First-principles data

compound  case  theory  remark  reaction energy for infinitely separated reactants and products [eV]
SiO$_2$ on (110) silicon  Si dangling bond (backed by three Si, a centre of the Pb family) near the interface, 0.9 Å into the Si from interface 1, total charge 0, reaction: Si• + HF → Si-F + H  LC-ωPBE  one path at one site in one model; not checked against measurements  0.18
three-coordinated Si defect (2 × Si, 1 × O neighbors) near the interface of Si(001) with a SiO$_2$/HfO$_2$ stack, SiO$_2$ next to the Si  0.6 Å into the Si from interface 1, the upper (001) face of Si against SiO2, total charge 0, reaction: Si• + HF → Si-F + H  RPBE  one path at one site in one model; not checked against measurements  0.29
a Ge dangling bond (backed by two Si and one Ge) near the interface of SiO2 on relaxed Si0.75Ge0.25(001)  0.9 Å into the Si0.75Ge0.25 from interface 1, total charge 0, reaction: Ge• + HF → Ge-F + H  RPBE  one path at one site in one model; not checked against measurements  1.30